First-principles data

When Y4Zr3O12 (yttrium zirconium oxide) (space group P-1) is calculated with AMSET without the carriers' screening of phonons (r²SCAN's bands fitted to HSE06's, with spin-orbit coupling), the AMSET-calculated electron mobility μe at 900 K is 1 cm²/Vs, the (S²σ)_max (n-type, T = 900 K, AMSET) is 1.3 μW/(cm K²), the thermoelectric power from AMSET for 10¹⁹ electrons/cm³ at 900 K is -500 uV/K, the maximum n-type thermoelectric figure of merit at 900 K for an assumed κL is 0.12, the second-best-axis μn at 900 K computed with AMSET is 1 cm²/Vs and the electron POP scattering rate at 900 K (undoped crystal) is 924.5 per ps.
We ran DFT-r2SCAN on intermetallic Ba3LaAu4(111) (space group P4/mmm) and found that its surface energy per unit area is 0.59 J/m².
We ran DFT-HSE06 on MgCd2O3 (space group Cmcm) and found that its enthalpy of formation is -1.56 eV atom⁻¹.
When HgAs2 (mercury arsenide) (space group P63/mmc) is calculated with optB86b-vdW, the enthalpy of formation is 0.04 eV atom⁻¹.
When BaCu2SnSe4 (space group P3121) is calculated with DFT-HSE06, the phonon thermal conductivity in the direction of highest conductivity at 300 K from HSE06 Boltzmann transport calculations is 0.94 W/(m·K).
We ran DFT-r2SCAN on HfSi (space group Cmcm) and found that its enthalpy of formation is -0.85 eV atom⁻¹. Measurements on HfSi (Pnma) find a formation enthalpy of -34 kcal/mol (298 K, listed as formation energy).
We ran DFT-r2SCAN on SrTa4O11 (space group P6322) and found that its shear modulus G is 37 GPa and its Young's modulus is 103 GPa.
We ran DFT-r2SCAN on CeGaSbO6 (space group P312) and found that its enthalpy of formation is -2.39 eV atom⁻¹.
When DyNiBi (space group F-43m) is calculated with DFT-r2SCAN, the enthalpy of formation is -0.77 eV atom⁻¹.
When MgHfF6 (magnesium hafnium fluoride) (space group R-3) is calculated with DFT-r2SCAN (remark: with a line 88% as strong at 108 cm⁻¹), the phonon frequency ω of the strongest Raman-active mode with ω > 50 cm⁻¹ is 269 1/cm.
We ran r²SCANh on palmierite-type Ba3Nb2O8 and found that its calculated band-gap energy is 6.08 eV.
We ran DFT-HSE06 on ordered Mg0.8Hg0.2S (space group Cmc21) and found that its net spin moment is 0.00 Bohr magnetons per atom.